DFT results

- B-diniobium pentoxide, copper atom occupying a niobium lattice site: DFT (r2SCAN) (remark: this charge state isn't settled) nearest-neighbour Cu–O distance, charge state +4 1.80 Å, displacement of Cu from the lattice site in charge state +4 0.42 Å, nearest-neighbour Cu–O distance, charge state +3 1.84 Å, displacement of Cu from the lattice site in charge state +3 0.38 Å